Calculated properties

According to PET-OMAD-S (machine-learned potential), Sr3HgF8 (Pm-3m) has a bulk modulus of 79 GPa. According to DFT-LDA, Cd2Ta2O7 (Fd-3m) has a computed smallest direct gap of 2.259 eV.